formula & space group & theory & magnetic moment [Bohr magnetons per atom] \\
\hline
trigonal NbV$_{2}$S$_{5}$Se & P3m1 & r²SCAN+rVV10 & 0.24 \\
monoclinic BiCrCl$_{6}$ & C2 & LAK & 0.38 \\